{"compound": "fifth transition state in the aqueous oxidation of the Ga-P bond of Ga(OH)2(H2O)-PH2 (a cluster model of GaP) by H2O2 with H3O⁺", "system": "3 further explicit waters, etchant at 1 mol/L, its parts already together, multistep oxidation; at this point: Ga-P breaks", "method": "B3LYP-D4/C-PCM", "Ga(central)–P(leaving) bond length [Å]": 3.017, "modulus of the imaginary frequency ω_i [cm⁻¹]": 66}